{"compound": "β-In0.5Al1.5O3/β-In0.25Al0.75GaO3 heterostructure, strained to β-In0.5Al1.5O3 (−201)", "method": "a dielectric-dependent hybrid + SOC", "remark": "this method failed a lab check: barrier for holes", "valence band offset E_v(first layer) − E_v(second layer) [eV]": -0.112}